Simulation summary

According to transition-state theory on r2SCAN+rVV10, the reaction Ge-Se + H2 → Ge-H + H-Se of one molecule with one Ge-Se bond in GeSe with an amorphous structure (one site picked for a low-lying product, d(Ge–Se) = 2.4 Å, ∠Ge–Se–Ge = 94°, attacked Ge bound to 4 Se, leaving Se to 2 Ge) (remark: not checked against measurements; a learned potential made the glass; no tunnelling or back reaction) has a log10 of the prefactor in s⁻¹ (including the zero-point term, 900 °C) of 11.8.

According to transition-state theory on r2SCAN+rVV10, the reaction Ge-S + NH3 → Ge-NH2 + H-S of one molecule with one Ge-S bond in amorphous GeS2 (at one 2.42 Å bond picked for a low product, with the attacked Ge bonded to 2 S, and the leaving S to 2 Ge at an angle of 89° to the bond) (remark: not checked against measurements; a learned potential made the glass; the highest of 2 saddles; no tunnelling or back reaction) has a log10 of the prefactor in s⁻¹ (including the zero-point term, 25 °C) of 15.8, a log10 of the rate constant in s⁻¹ (once the molecule is beside the bond, 400 °C) of 7.8, a log10 of the prefactor in s⁻¹ (including the zero-point term, 400 °C) of 14.7, a log10 of the rate constant in s⁻¹ (once the molecule is beside the bond, 900 °C) of 10.5 and a log10 of the prefactor in s⁻¹ (including the zero-point term, 900 °C) of 14.4.

At the transition-state theory on r2SCAN+rVV10 level, the reaction Si-CH3 + CH3OH → Si-OCH3 + CH4 of one molecule with one Si-CH3 bond in organosilicate glass (SiCOH) with CH3/Si = 1/3 (Si30C10O55H30 model) (single site chosen for a low-energy transition state: bond length 1.84 Å, Si under attack with 3 O and 1 C neighbors, departing C with 3 H and 1 Si neighbors and angles to the bond of 110°, 111° and 112°) (remark: not checked against measurements; the glass is a bond-switching model; no tunnelling or back reaction) shows a log10 of the prefactor in s⁻¹ (including the zero-point term, 900 °C) of 12.3.

According to transition-state theory on r2SCAN+rVV10, the reaction Ga-O + H2O → Ga-OH + H-O of one molecule with one Ga-O bond in InGaZnO4 with an amorphous structure (at one typical 1.84 Å bond of the attacked GaO4 unit, leaving O shared by 2 Ga and 1 Zn, its other bonds at 115° and 122° to this one) (remark: not checked against measurements; a learned potential made the glass; other bonds change too; includes the molecule's move from another atom, where it may react more easily; the attacked bond doesn't fully break; a higher saddle may lie on the way; no tunnelling or back reaction) has a log10 of the prefactor in s⁻¹ (including the zero-point term, 25 °C) of 13.7, a log10 of the prefactor in s⁻¹ (including the zero-point term, 400 °C) of 13.5 and a log10 of the prefactor in s⁻¹ (including the zero-point term, 900 °C) of 13.5.

At the transition-state theory on r2SCAN+rVV10 level, the reaction Si-O + NH3 → Si-NH2 + H-O of one molecule with one Si-O bond in Si44O66 model of amorphous SiOₓ with x = 1.5 (attack on Si bonded to 3 O and 1 Si, at one 1.64 Å bond chosen for a low-energy TS, the leaving O linking 2 Si at 141°) (remark: not checked against measurements; the glass is a bond-switching model; no tunnelling or back reaction) shows a log10 of the prefactor in s⁻¹ (including the zero-point term, 900 °C) of 13.4.

At the transition-state theory on r2SCAN+rVV10 level, the reaction B-O + HBr → B-Br + H-O of one molecule with one B-O bond in borophosphosilicate glass with three B and two P to 14 Si (modelled as Si28B6P4O75) (at one 1.35 Å bond picked for a low product, with the attacked B bonded to 3 O, and the leaving O to 1 B and 1 Si at an angle of 134° to the bond) (remark: not checked against measurements; the glass is a bond-switching model; the attacked bond doesn't fully break; no tunnelling or back reaction) shows a log10 of the prefactor in s⁻¹ (including the zero-point term, 900 °C) of 12.5.

According to transition-state theory on r2SCAN+rVV10, the reaction Si-O + HBr → Si-Br + H-O of one molecule with one Si-O bond in OH-containing amorphous SiO2 (OH/Si molar ratio 1/6, cell composition Si36O75H6) (one site picked for a low-lying product, d(Si–O) = 1.61 Å, ∠Si–O–Si = 141°, attacked Si bound to 4 O, leaving O to 2 Si) (remark: not checked against measurements; the glass is a bond-switching model; rough, as the saddle's unstable mode wasn't resolved; no tunnelling or back reaction) has a log10 of the prefactor in s⁻¹ (including the zero-point term, 25 °C) of 11.6, a log10 of the rate constant in s⁻¹ (once the molecule is beside the bond, 400 °C) of 2.8, a log10 of the rate per bond in s⁻¹ (in equilibrium with the gas at 1 bar, 400 °C) of -3.3, a log10 of the prefactor in s⁻¹ (including the zero-point term, 400 °C) of 11.7, a log10 of the rate constant in s⁻¹ (once the molecule is beside the bond, 900 °C) of 6.6 and a log10 of the rate per bond in s⁻¹ (in equilibrium with the gas at 1 bar, 900 °C) of 0.4.

At the transition-state theory on r2SCAN+rVV10 level, the reaction Si-N + CH3OH → Si-OCH3 + H-N of one molecule with one Si-N bond in Si2N2O with an amorphous structure (for a single 1.74 Å bond selected for a low-lying final state, target Si attached to 1 O and 3 N, leaving N 3-fold coordinated by Si at 115° and 121° to the bond) (remark: not checked against measurements; a learned potential made the glass; other bonds change too; includes the molecule's move from another atom, where it may react more easily; the attacked bond doesn't fully break; no tunnelling or back reaction) shows a log10 of the prefactor in s⁻¹ (including the zero-point term, 25 °C) of 15.3, a log10 of the rate constant in s⁻¹ (once the molecule is beside the bond, 400 °C) of 1.5, a log10 of the prefactor in s⁻¹ (including the zero-point term, 400 °C) of 14.1, a log10 of the rate constant in s⁻¹ (once the molecule is beside the bond, 900 °C) of 6.6 and a log10 of the prefactor in s⁻¹ (including the zero-point term, 900 °C) of 13.8.

At the transition-state theory on r2SCAN+rVV10 level, the reaction B-N + HBr → B-Br + H-N of one molecule with one B-N bond in amorphous BN with sp² bonding (for one representative 1.48 Å B–N bond, attacked B coordinated by 3 N, leaving N by 3 B, at 105° and 108° to the breaking bond) (remark: not checked against measurements; the glass is a bond-switching model; the highest of 3 saddles; rough, as the saddle's unstable mode wasn't resolved; no tunnelling or back reaction) shows a log10 of the prefactor in s⁻¹ (including the zero-point term, 900 °C) of 11.9.

According to transition-state theory on r2SCAN+rVV10, the reaction W-O + H2S → W-SH + H-O of one molecule with one W-O bond in amorphous WO3 (at one 1.7 Å bond picked for a low transition state, with the attacked W bonded to 4 O, and the leaving O to 1 W) (remark: not checked against measurements; a learned potential made the glass; other bonds change too; its cells are open ones, with large voids; includes the molecule's move from another atom, where it may react more easily; the attacked bond doesn't fully break; no tunnelling or back reaction) has a log10 of the prefactor in s⁻¹ (including the zero-point term, 25 °C) of 13.9, a log10 of the prefactor in s⁻¹ (including the zero-point term, 400 °C) of 13.0 and a log10 of the prefactor in s⁻¹ (including the zero-point term, 900 °C) of 12.8.

According to transition-state theory on r2SCAN+rVV10, the reaction Sr-O + H2 → Sr-H + H-O of one molecule with one Sr-O bond in SrTiO3 with an amorphous structure (at a representative 2.48 Å Sr–O bond, with the attacked Sr coordinated by 6 O, and the leaving O by 1 Ti and 3 Sr at 99°, 110° and 149° to that bond) (remark: not checked against measurements; a learned potential made the glass; other bonds change too; reducing the cations instead may be far more favourable; the attacked bond doesn't fully break; no tunnelling or back reaction) has a log10 of the prefactor in s⁻¹ (including the zero-point term, 25 °C) of 12.6, a log10 of the prefactor in s⁻¹ (including the zero-point term, 400 °C) of 12.7 and a log10 of the prefactor in s⁻¹ (including the zero-point term, 900 °C) of 12.7.

At the transition-state theory on r2SCAN+rVV10 level, the reaction Se-Se + HCl → Se-Cl + H-Se of one molecule with one Se-Se bond in As2Se3 with an amorphous structure (scissile homonuclear Se–Se bond of 2.36 Å, picked for low TS energy, attacked Se bound to 1 Se and 1 As, leaving Se bound to 1 Se and 1 As at an angle of 99° to the bond) (remark: not checked against measurements; a learned potential made the glass; other bonds change too; the highest of 2 saddles; rough, as the saddle's unstable mode wasn't resolved; a higher saddle may lie on the way; no tunnelling or back reaction) shows a log10 of the prefactor in s⁻¹ (including the zero-point term, 900 °C) of 12.9.

At the transition-state theory on r2SCAN+rVV10 level, the reaction Si-C + CH3OH → Si-OCH3 + H-C of one molecule with one Si-C bond in hydrogenated amorphous silicon carbide (SiC:H) with 42% H (modelled as Si40C44H60) (at one 1.86 Å bond picked as typical, with the attacked Si bonded to 1 H and 3 C, and the leaving C to 4 Si at angles of 95°, 104° and 109° to the bond) (remark: not checked against measurements; the glass is a bond-switching model; no tunnelling or back reaction) shows a log10 of the prefactor in s⁻¹ (including the zero-point term, 900 °C) of 13.2.

According to transition-state theory on r2SCAN+rVV10, the reaction Si-CH3 + HBr → Si-Br + CH4 of one molecule with one Si-CH3 bond in organosilicate glass (SiCOH) with one methyl group to each Si (modelled as Si22C22O33H66) (at one 1.84 Å bond picked for a low transition state, with the attacked Si bonded to 3 O and 1 C, and the leaving C to 3 H and 1 Si at angles of 111°, 111° and 112° to the bond) (remark: not checked against measurements; the glass is a bond-switching model; no tunnelling or back reaction) has a log10 of the prefactor in s⁻¹ (including the zero-point term, 25 °C) of 11.7, a log10 of the rate constant in s⁻¹ (once the molecule is beside the bond, 400 °C) of 1.1, a log10 of the rate per bond in s⁻¹ (in equilibrium with the gas at 1 bar, 400 °C) of -2.8, a log10 of the prefactor in s⁻¹ (including the zero-point term, 400 °C) of 12.2, a log10 of the rate constant in s⁻¹ (once the molecule is beside the bond, 900 °C) of 6.0 and a log10 of the rate per bond in s⁻¹ (in equilibrium with the gas at 1 bar, 900 °C) of 0.9.

At the transition-state theory on r2SCAN+rVV10 level, the reaction Si-N + H2 → Si-H + H-N of one molecule with one Si-N bond in Hf2Si2O5N2 with an amorphous structure (for a single 1.78 Å bond selected for a low-lying final state, target Si attached to 3 O and 1 N, leaving N 3-fold coordinated by Si at 116° and 120° to the bond) (remark: not checked against measurements; a learned potential made the glass; no tunnelling or back reaction) shows a log10 of the prefactor in s⁻¹ (including the zero-point term, 25 °C) of 12.9, a log10 of the prefactor in s⁻¹ (including the zero-point term, 400 °C) of 12.5 and a log10 of the prefactor in s⁻¹ (including the zero-point term, 900 °C) of 12.3.

At the transition-state theory on r2SCAN+rVV10 level, the reaction Y-O + NH3 → Y-NH2 + H-O of one molecule with one Y-O bond in Y2O3 with an amorphous structure (one scissile bond of 2.19 Å selected for a low-lying transition state, with 6 O around the target Y and 3 Y around the leaving O, whose other bonds are at 113° and 124° to it) (remark: not checked against measurements; a learned potential made the glass; other bonds change too; the attacked bond doesn't fully break; no tunnelling or back reaction) shows a log10 of the prefactor in s⁻¹ (including the zero-point term, 25 °C) of 15.1, a log10 of the prefactor in s⁻¹ (including the zero-point term, 400 °C) of 14.0 and a log10 of the prefactor in s⁻¹ (including the zero-point term, 900 °C) of 13.7.